First-principles data

vacancy-compensated Ba-doped Pca2₁ ZrO2, Ba on 3.12% of cation sites and vacancies on 1.56% of O sites, stress-free, Zr31BaO63 SQS supercell, one configuration
functional: PBEsol
remark: not checked against measurements
a-axis lattice constant: 5.276 Å
b-axis lattice parameter: 5.052 Å
c: 5.098 Å

elementary step Al(CH3CH(CH2)CH3)2Cl* → Al(CH3CH(CH2)CH3)2* + Cl* over the Al–Rh-terminated (110) surface of RhAl
functional: harmonic transition-state theory on r2SCAN+rVV10//rev-vdW-DF2
remark: the same calculation in rev-vdW-DF2 missed its lab check on barriers; an adsorbate has partly split
log10 of the forward rate coefficient in s⁻¹ at 200 °C: 9.7
log10 of the forward rate coefficient in s⁻¹ at 300 °C: 10.3
log10 of the forward rate coefficient in s⁻¹ at 400 °C: 10.7